First-principles data

Task: estimate the RPBE//rev-vdW-DF2 result for the reaction Si2Cl6* → 2 SiCl3* on Si-terminated CoSi2(111) precovered with 1.8 PF3 per nm² (1.12 nm² cell) (remark: a lower path, on which other bonds change too, may exist; only an estimate, as no saddle converged; the clean surface's value is doubtful).
Answer: change in transition-state energy from the clean surface, with both energies relative to the gas 1.14 eV

Q: What does r2SCAN+rVV10//rev-vdW-DF2 give for decomposition of SiH3CH3* to SiH2CH3* + H* on Ni/Si-terminated NiSi(111) preloaded with 1.9 (Cp)/nm² (A = 1.54 nm²) (remark: the same calculation in rev-vdW-DF2 missed its lab check on clean surfaces' barriers; the clean surface's cell may differ in width)?
A: The change in transition-state energy from the clean surface, with both energies relative to the gas is 0.06 eV.

Q: What does rev-vdW-DF2 give for CH3CH(CH3)OH* → CH3C(CH3)OH* + H* on Ru(0001) at an hfac precoverage of 1.3 nm⁻² (1.59 nm² cell, hfac: hexafluoroacetylacetonate) (remark: this method missed its lab check on clean surfaces' barriers; the clean surface's cell may differ in width)?
A: The change in transition-state energy from the clean surface, with both energies relative to the gas is -0.38 eV.

Task: estimate the RPBE//rev-vdW-DF2 result for Co(CO)4* → Co(CO)3* + CO* on CO-precovered (3.4 nm⁻²) Co/Si-terminated CoSi(100) (A = 1.17 nm²) (remark: only an estimate, as no saddle converged; the clean surface's value is doubtful; the top lies below the separated reactants or products).
Answer: change in transition-state energy from the clean surface, with both energies relative to the gas 0.47 eV

Q: What does rev-vdW-DF2 give for the elementary step HCOOH* → HCO* + OH* over Ir(111) at an (EtCp) precoverage of 1.9 per nm² (A = 1.61 nm²) (remark: this method missed its lab check on clean surfaces' barriers; it binds differently on the clean surface; the clean surface's cell may differ in width)?
A: The change in transition-state energy from the clean surface, with both energies relative to the gas is 0.05 eV.

Q: What does r2SCAN+rVV10//rev-vdW-DF2 give for the decomposition of CH3CH2I* to C2H5* + I* on the (110) surface of molybdenum precovered with ethylbenzene at 1.7 molecules per square nanometer (1.75 nm² cell, PhEt: ethylbenzene) (remark: the same calculation in rev-vdW-DF2 missed its lab check on clean surfaces' barriers; a structure isn't fully relaxed; the search may have missed a lower arrangement of the layer; the clean surface's cell may differ in width)?
A: The change in transition-state energy from the clean surface, with both energies relative to the gas is 0.00 eV.

Task: estimate the RPBE//rev-vdW-DF2 result for the reaction Cu(P(CH3)3)(acac)* → Cu(P(CH3)3)* + acac* on Al-terminated θ-CuAl2(001) precovered with 5.5 CH3 per nm² (1.83 nm² cell, acac: acetylacetonate) (remark: the surface itself rearranges; the layer rearranges into a higher form than its reference, and a lower one may exist; only an estimate, as no saddle converged; the clean surface's value is doubtful).
Answer: change in transition-state energy from the clean surface, with both energies relative to the gas 2.12 eV

Task: estimate the rev-vdW-DF2 result for SiH3N(CH3)2(ads) → SiH2N(CH3)2(ads) + H(ads) on C54 TiSi2(111) (Si termination, CH3 precoverage 8.8 nm⁻²) (A = 1.36 nm²) (remark: this method missed its lab check on clean surfaces' barriers; the barrier may be far too high, as the path may not begin at the reactant's lowest pose; the surface itself rearranges; the layer rearranges into a higher form than its reference, and a lower one may exist; may include a further rebuilding of the surface; it binds differently on the clean surface).
Answer: change in transition-state energy from the clean surface, with both energies relative to the gas 1.73 eV